- the gas-phase dissociative ionization e⁻ + SiCl(OMe)2 → Si(OMe)2⁺ + Cl + 2 e⁻: CCSD(T)//ωB97X-D3(BJ) (remark: not checked against measurements) thermochemical threshold at 0 K 11.27 eV
- SF6 on a hydroxylated hexagonal La2O3(0001) slab with 10.0 surface OH per nm², coverage 0.83 per nm², reacted: split into SF4 (unbound) and 2 × F (on La), 2 S-F bonds opened: RPBE-D3//r2SCAN+rVV10 (remark: not checked against measurements; one of several forms of this termination; the surface is metastable, as it has a lower form; other products may be lower) adsorption energy with surface reaction, referenced to the gas-phase molecule (exothermic negative) -2.11 eV
- biaxially strained H-covered Si(001)-(2×1), ε = +3.0%, reaction Si2H6(g) + H* → SiH3* + SiH4(g) (exchange with a surface group; the molecule's Si atom gives one of its own H atoms to the leaving group, and takes the surface's) at a surface Si atom, surface cell area 2.51 nm²: transition-state theory on HSE06-D3(BJ)//r2SCAN+rVV10 (remark: not checked against measurements) log10 of the rate in s⁻¹ per unoccupied site for gas-phase reactant at 1 Torr crossing the barrier at 400 °C -7.5, log10 of the rate in s⁻¹ per unoccupied site for gas-phase reactant at 1 Torr crossing the barrier at 600 °C -5.1, log10 of the rate in s⁻¹ per unoccupied site for gas-phase reactant at 1 Torr crossing the barrier at 800 °C -3.5, log10 of the rate in s⁻¹ per unoccupied site for gas-phase reactant at 1 Torr crossing the barrier at 1000 °C -2.4, log10 k (s⁻¹) for barrier crossing from the adsorbed state, 400 °C -0.8, log10 k (s⁻¹) for barrier crossing from the adsorbed state, 600 °C 2.3
- N_O defect in a-In-Ga-Zn-O with a cation ratio of In:Ga:Zn = 2:2:1, in place of an O atom that was bonded to Ga at 1.82 and 1.86 Å and Zn at 1.95 Å, Fermi level at the bottom of the conduction band, with 1/2 N2 and 1/2 O2 as references: HISS (remark: a learned potential made the glass; not checked against measurements, and a related check on crystals missed; one site in one model) defect formation energy E^f[X^q] for q = +1 6.00 eV, defect formation energy E^f[X^q] for q = -1 4.30 eV
- gaseous Zr(vinyl)Cl3, name: trichloro(vinyl)zirconium: binary-encounter-Bethe (BEB) theory on Hartree-Fock orbitals with an ωB97M-V threshold (remark: not checked against measurements; Hartree-Fock's electronic state may differ from DFT's) Maxwellian electron-impact ionization rate coefficient at Te = 2 eV 2.6e-16 m³/s, Maxwellian electron-impact ionization rate coefficient at Te = 3 eV 2.7e-15 m³/s, Maxwellian electron-impact ionization rate coefficient at Te = 5 eV 2.1e-14 m³/s, Maxwellian electron-impact ionization rate coefficient at Te = 10 eV 1.2e-13 m³/s
- clean W(110), reaction [C4H7O]* + Hf(OtBu)4 → OtBu* + [C4H7O]Hf(OtBu)3* (Hf(OtBu)4 = tetrakis(tert-butoxo)hafnium) at a full inhibitor layer of butanal (bound by butanal → C4H7O* + ½ H2; 4.0 per nm²), less one molecule per cell,, 1.48 nm² surface unit cell: rev-vdW-DF2//r2SCAN+rVV10 (remark: not checked against measurements; from a constrained structure, not a true saddle) TS energy relative to separated reactants 2.36 eV, activation energy from the adsorbed state 3.32 eV
- HfCl4 on wurtzite-type ZnO(10-10) bearing 3.0 singly coordinated OH, 3.0 bridging OH and 3.0 molecular H2O per nm², molecularly adsorbed at 0.75 per nm²: r2SCAN+rVV10 (remark: a bond of the surface opens) E_def,surf 3.01 eV, adsorbate distortion energy 2.64 eV, interaction energy (E_int) of the distorted fragments, adsorbate and surface -8.02 eV, dispersion component of the adsorption energy from the nonlocal correlation functional -0.66 eV, change in zero-point energy upon adsorption 0.03 eV, highest harmonic wavenumber of the adsorbate 335 1/cm
- O-adsorbed Rh(100) (θ = 27.9 O/nm², initially adsorbate-free surface), surface unit cell of 1.15 nm²: r2SCAN+rVV10 (remark: a rebuilt layer, which a real surface needn't reach; from a provisional projection; its electronic state is in doubt) initial-state average ICOHP of the back bonds to Rh left unbroken, for surface Rh that gains 6 added O neighbours -1.42 eV, ⟨ICOHP⟩ of intact Rh–Rh backbonds, after modification, surface Rh with 6 added O -0.26 eV
- methylated amorphous SiO2 with 2.8 Si-CH3/nm² and 1.4 OH/nm² (model of SiOCH), reaction O-H* + SiMe3Cl → O-SiMe3* + HCl (SiMe3Cl = chlorotrimethylsilane), 1.45 nm² surface unit cell: rev-vdW-DF2//r2SCAN+rVV10 (remark: r2SCAN+rVV10 missed its lab check on barriers; one patch of a glass that a learned potential made; the slab may have a lower form) activation energy from the adsorbed state 1.33 eV, TS energy relative to separated reactants 0.75 eV
- Cl loss from SiClF3* to give SiF3* and Cl* on Si-terminated C49-TiSi2(021) (a axis shortest, b axis longest): r2SCAN+rVV10//rev-vdW-DF2 (remark: the same calculation in rev-vdW-DF2 missed its lab check; the saddle is mainly another motion than the bond's breaking) barrier height from the adsorbed reactant to the transition state 0.42 eV, transition-state energy relative to the gas-phase reactant 0.16 eV
- aqueous-phase Si–C scission by HF2⁻ in the Si(OH)3-CH(SiH3)2 cluster model of SiC or SiCO, 3 additional explicit water molecules, 1 M etchant, associative mechanism: ωB97M-V/C-PCM//B3LYP-D4 (remark: this method missed its lab check) Gibbs energy change ΔG for forming the prereaction complex from the separated reactants at 25 °C 6.6 kJ mol⁻¹, G_rel of the 1st TS (forming Si–F bond, 25 °C, zero at separated reactants) 58.3 kJ mol⁻¹, free energy ΔG of the reaction intermediate referenced to infinitely separated reactants (adduct, 25 °C) 38.1 kJ mol⁻¹, ΔG of TS2 vs. separated reactants (Si–C cleavage + H transfer, 25 °C) 116.2 kJ mol⁻¹, Gibbs free energy of the product complex relative to the separated reactants at 25 °C -75.1 kJ mol⁻¹
- bare amorphous InGaZnO4, reaction HfCl3* → HfCl2* + Cl* (further dissociation; following HfCl4 → HfCl3* + Cl*; the grafted Hf is bonded to three O of the surface), 1.16 nm² cell: rev-vdW-DF2//r2SCAN+rVV10 (remark: not checked against measurements; one patch of a glass that a learned potential made; other bonds change too) reaction energy 0.32 eV
- SiO2 on fully strained Si0.75Ge0.25(110) (a∥ = a_Si), Si dangling bond (backed by three Si, a centre of the Pb family) with added F near the interface, d_int = 0.8 Å (in Si0.75Ge0.25, from interface #2): HSE06 hybrid DFT (remark: one site in one model; shallow levels aren't counted; a lower structure may be missing) charge state with the lowest formation energy at every Fermi level in the Si0.75Ge0.25 gap 0.00 e
- YF3(010), reaction Y(acac)2* + F* + Hacac(g) → Y(acac)3* + HF(g) at a top Y atom (originally bonded to 8 F), surface unit cell of 1.66 nm²: rev-vdW-DF2//r2SCAN+rVV10 (remark: not checked against measurements; a state may be metastable) reaction energy of the ligand uptake step 0.65 eV
- 0.5 ML O(3-fold hollow)/Mo(110)-(2×1), C atom (in CH3; bonded to 3 H, and to 3 Mo of the surface) of reacted GaMe3 (split into C2H6Ga (on O) and CH3 (on Mo)), coverage = 0.89/nm2: r2SCAN+rVV10 (remark: other products may be lower) d_min(C–H) 1.10 angstrom, length of the longest carbon–hydrogen bond 1.11 angstrom, distance from C to the nearest surface Mo atom 2.28 angstrom, d_max(C–Mo) to the surface 2.66 angstrom, height above the topmost non-hydrogen atom of the adsorbate-free surface 0.7 angstrom
- amorphous gallium zinc oxide with an atomic Ga:Zn ratio of 1:2, O atom (bonded to 2 Ga and 1 Zn; 3.58 Å from the defect) at interstitial H (charge -1; as H on metal; nearest metals Ga at 1.5 Å, Zn at 2.2 Å, Zn at 2.3 Å, Zn at 2.9 Å and Zn at 3.4 Å): HSE06 on r2SCAN geometries (remark: such values missed their lab check; a learned potential made the glass; usually not the lowest form at this charge) oxygen-17 quadrupolar coupling C_Q 5.31 MHz
- amorphous In-Ga-Zn oxide (In:Ga:Zn = 5:1:3), Zn atom (bonded to 3 O; to 4 O without the defect; 2.56 Å from the defect) at an O vacancy (charge +2; the missing O was bonded to 3 In and 1 Zn; nearest metals In at 2.3 Å, In at 2.3 Å, Zn at 2.6 Å, In at 2.6 Å and In at 3.7 Å): r2SCAN meta-GGA (remark: not checked against measurements; a learned potential made the glass; without the cell's charged background, about 0.2 eV higher per unit of positive charge; with the core hole its sign may differ) Zn 1s BE shift (initial state only) vs. mean Zn BE of the defect-free film 1.04 eV, initial-state ΔBE(Zn 1s) vs. the same atom without the defect 0.45 eV
- CoSi2 (space group Fm-3m), free-standing 1.84 nm thick (111) film, 18 atomic layers, both faces Si-terminated and cut 0.77 Å above the next Co layer, with 8.2 H atoms/nm² adsorbed in an ordered layer on the top face, 300 K, current along [10-1], by projection on atomic spheres: r2SCAN meta-GGA layer-resolved ballistic conductance fraction (layer 18 from the top, Si plane) 3.4 %
- a-TiO2 with an OH site density of 4.1 sites/nm², reaction O-H* + MoO2Cl2 → O-MoO2Cl* + HCl at a full inhibitor layer of butanethiol (bound by BuSH + OH* → C4H9S* + H2O; 2.7 per nm²), less one molecule per cell,, 1.46 nm² slab cell, gas phase at 10 Pa: transition-state theory on optB88-vdW//r2SCAN+rVV10 (remark: not checked against measurements; one patch of a glass that a learned potential made; with estimated vibrations) log10 of the forward rate constant from the adsorbed state (s⁻¹) at 400 °C 4.6
- fluorinated α-Al2O3 (0001) surface with an F coverage of 10.2 nm⁻², reaction Al(NMe2)2* + F* + Ga(NMe2)3(g) → Al(NMe2)3* + GaF(NMe2)2(g) at a top Al atom (originally bonded to 3 F and 3 O), with surface reconstruction, 1.37 nm² surface cell: r2SCAN+rVV10 (remark: not checked against measurements; a state may be metastable; the starting site has a lower form; the surface has many rebuilt forms, and lower ones may exist) reaction energy of the ligand uptake step 0.65 eV
- gaseous CuCl(PMe3), name: chloro(trimethylphosphine)copper: r2SCAN-D4//ωB97X-D3(BJ) (remark: not checked against measurements; the ion is at best metastable; a dipole-bound anion wouldn't show in this basis) AEA -0.49 eV
- bimolecular gas-phase abstraction step H + GaF3 → GaF2 + HF: PBE0-D3(BJ)//ωB97X-D3(BJ) (remark: the same calculation in ωB97M-V missed its lab check on activation energies) Δ‡H at 298 K (doublet PES, referenced to separated reactants) 14.6 kJ mol⁻¹
- gas-phase electron-impact dissociative ionization CF3CH2CHF2 + e⁻ → CF3⁺ + CHF2CH2 + 2e⁻, parent molecule: 1,1,1,3,3-pentafluoropropane: r2SCAN-D4//ωB97X-D3(BJ) thermochemical threshold at 0 K 12.99 eV
- the reaction Ta(CH3)Cl4* + H* → TaCl4* + CH4* on Al-terminated Al3Ta(110): harmonic transition-state theory on RPBE//rev-vdW-DF2 (remark: a lower minimum lies just before the saddle) log10(kf/s⁻¹) at 200 °C, per site at unit coverages 6.7, log10(kf/s⁻¹) at 300 °C, per site at unit coverages 7.7, log10(kf/s⁻¹) at 400 °C, per site at unit coverages 8.3